Calculated properties

| Formula | System | Functional | Electronic density of states near the Fermi level (within about 0.2 eV) [states/eV per atom] | Spin polarization P close to the Fermi level [%] | Maximum spin magnetic moment on a single atom [μB] |
|---|---|---|---|---|---|
| Co2N | (100) film, about 8 Å thick, with Zn for the outermost Co | PBEsol | 0.763 | 0.39 | 0.150 |